The band of the bend of CH bonded to two C and Hf (mixed with the C-C stretch of CH bonded to two C and Hf; the 2nd highest in wavenumber of 5 such; 4 modes per cell) at the reacting site after the step O-H* + Hf(MeCp)2Me(OMe) → O-Hf(MeCp)2(OMe)* + CH4 on α-cristobalite SiO₂(101) surface with 4.9 single silanol groups per nm² (1.6 nm² supercell) was studied in rev-vdW-DF2 (remark: not checked against measurements; the product may have lower forms), where its infrared intensity (per cell, field normal to the surface) equals 20 km/mol.